{"compound": "monoclinic hafnium(IV) oxide", "space_group": "P21/c", "system": "Sc_Hf defect, charge 0, spin 1/2, about C1 symmetry, nucleus: O with 2 Hf at 2.02 to 2.03 Å and 1 Sc at 2.14 Å, 2.75 Å from the atom with the most spin", "method": "r2SCAN on HSE06 geometries", "remark": "a lower, rearranged state exists", "quadrupole coupling eQVzz/h of ¹⁷O [MHz]": 1.02, "net spin on the atom (in its Voronoi cell) [electrons]": 0.050}
{"compound": "dissociative electron attachment to gas-phase WOCl yielding O⁻ and WCl", "method": "B2GP-PLYP-D3(BJ)//ωB97X-D3(BJ)", "remark": "not checked against measurements", "thermochemical threshold energy at 0 K [eV]": 6.40}
{"compound": "WSi2 (tungsten silicide)", "space_group": "I4/mmm", "system": "P replacing Si at a stacking fault with (110) fault plane, with a shift of 1/4[1-11]", "method": "DFT (r2SCAN)", "remark": "not checked against measurements", "segregation energy (on the site nearest the fault plane, negative if bound) [eV]": 0.220, "segregation energy (on the lowest site near the fault, negative if bound) [eV]": 0.043}
{"compound": "non-crystalline In-Ga oxide of metal composition In:Ga = 1:5", "system": "Ga atom (bonded to 5 O; 3.21 Å from the defect) at interstitial H (charge -1; as a hydroxyl; nearest metals Ga at 2.3 Å, Ga at 2.4 Å, In at 2.6 Å, Ga at 2.8 Å and Ga at 3.0 Å)", "method": "LAK on r2SCAN geometries", "remark": "such values missed their lab check; a learned potential made the glass; metals trap two of the electrons, and in HSE06 such forms are almost never as stable as charge +1; the sign means little, as η is near 1", "quadrupole coupling C_Q of ⁷¹Ga [MHz]": -13.9}
{"compound": "gas-phase reaction VCl3I → VCl3 + I", "method": "a collision-limit estimate on ωB97M(2)//PBE0-D3(BJ)", "remark": "not checked against measurements", "log10 of an upper bound on the high-pressure rate constant in s⁻¹ (200 °C)": -4.5, "log10 of an upper bound on the high-pressure rate constant in s⁻¹ (300 °C)": -0.9, "log10 of an upper bound on the high-pressure rate constant in s⁻¹ (400 °C)": 1.7}
{"compound": "Sn-substituted anatase TiO2 (1 Sn on Ti sites per 8 formula units)", "system": "(001) film at -2% biaxial strain, space group P-42m, the ideal anatase cell's axes a ≤ b", "method": "DFT-LDA", "remark": "the same calculation in PBEsol on the r2SCAN+rVV10 structure missed its lab check; its symmetry isn't settled", "optical permittivity along a": 6.33, "optical permittivity along b": 6.33, "optical permittivity along c": 5.80}
{"compound": "methylated amorphous SiO2 with 2.8 × 10¹⁴ Si-CH3/cm² and 1.4 × 10¹⁴ OH/cm² (SiOCH model)", "system": "H2O adsorbed on a full inhibitor layer of butylphosphonic acid (bound by BuPO3H2 + OH* → PC4H10O3* + H2O; 0.7 per nm²), 1.45 nm² cell", "method": "transition-state theory on r2SCAN+rVV10", "remark": "this method missed its lab check on layers' densities and losses; one patch of a glass that a learned potential made; the slab may have a lower form", "Arrhenius activation energy of molecular desorption (250 °C) [eV]": 0.46, "log10 of the prefactor of molecular desorption in s⁻¹ (250 °C)": 15.8, "log10 of the rate constant of molecular desorption in s⁻¹ (150 °C)": 10.3, "log10 of the rate constant of molecular desorption in s⁻¹ (250 °C)": 11.4, "log10 of the rate constant of molecular desorption in s⁻¹ (350 °C)": 12.1, "log10 of the rate constant of molecular desorption in s⁻¹ (450 °C)": 12.6}
{"compound": "clean (0001) facet of Ru", "system": "reaction HfCp(NMe2)3 → Hf(C5H5)(NMe2)2* + NMe2* (HfCp(NMe2)3 = (cyclopentadienyl)tris(dimethylamido)hafnium) at a full inhibitor layer of isopropanol (bound by iPrOH → C3H7O* + ½ H2; 3.8 per nm²), 1.57 nm² cell, gas at 10 Pa", "method": "transition-state theory on optB88-vdW//r2SCAN+rVV10", "remark": "not checked against measurements; from a constrained structure, not a true saddle; the inhibitors move aside, over an unknown barrier; with estimated vibrations", "log10 of the rate constant of the reaction from the adsorbed state in s⁻¹ (250 °C)": -17.0}
{"compound": "TiN(100) (clean surface)", "system": "bis(cyclopentadienyl)ruthenium adsorbed on a full inhibitor layer of aniline (bound by aniline → C6H6N* + ½ H2; 4.5 per nm²), 1.78 nm² cell", "method": "rev-vdW-DF2//r2SCAN+rVV10", "remark": "not checked against measurements; its electronic state is in doubt", "molecular adsorption energy (negative if bound) [eV]": -0.48}
{"compound": "Ge-Si bond oxidation by CH3CO3H(aq) (SiGe under native oxide, cluster model Ge(OSiH3)(SiH3)2-SiH3)", "system": "3 further explicit waters, etchant at 1 mol/L, multistep oxidation", "method": "LC-ωPBE-D3(BJ)/SMD//B3LYP-D4", "remark": "this method missed its lab check; the change with temperature is unreliable; ωB97M-V's barriers for Ge and SiGe are far above those from measured etch rates", "log10 of the Eyring rate per bond in s⁻¹ (80 °C, 1 mol/L of etchant)": -3.7}
{"compound": "surface-bound Ti(CH3NCH2) on aluminum-terminated Al3Ti(110)", "method": "rev-vdW-DF2", "remark": "this method missed its lab check", "formation energy (against Ti(s), CH4(g), NH3(g) and H2(g)) [eV]": 1.36}
{"compound": "Si (elemental silicon)", "system": "Ga_Si-C_i pair, charge 0, spin 1/2, about C2v symmetry, nucleus: Si with 4 Si at 2.33 to 2.36 Å, 3.23 Å from the atom with the most spin, mean of 4 alike", "method": "PBEsol on HSE06 geometries", "net spin on the atom (in its Voronoi cell) [electrons]": 0.035}